{"compound": "ordered Zr0.25Ti0.75N(01-15) surface", "space_group": "R-3m", "method": "DFT-r2SCAN", "electron work function [eV]": 2.7}
{"compound": "intermetallic Zr13Zn2(023) surface", "space_group": "P-1", "method": "DFT-r2SCAN", "electron work function [eV]": 3.7}
{"compound": "lanthanum ruthenium germanide (LaRuGe)", "space_group": "P4/nmm", "system": "(001) facet", "method": "r2SCAN+rVV10", "electron work function [eV]": 2.4}
{"compound": "LaNiAsH(201) surface", "space_group": "P4/nmm", "system": "non-spin-polarized", "method": "DFT-r2SCAN", "electron work function [eV]": 3.7}
{"compound": "intermetallic Nb3W5(13-41) surface", "space_group": "R-3m", "method": "DFT-r2SCAN", "electron work function [eV]": 4.0}
{"compound": "intermetallic FeCo3(111) surface", "space_group": "Pm-3m", "method": "DFT-r2SCAN", "electron work function [eV]": 5.2}
{"compound": "Pd5Bi2", "space_group": "C2/m", "system": "(001) surface", "method": "DFT-r2SCAN", "electron work function [eV]": 4.5}
{"compound": "intermetallic Ca3Zn3Ga2(041) surface", "space_group": "Cmcm", "method": "DFT-r2SCAN", "electron work function [eV]": 2.9}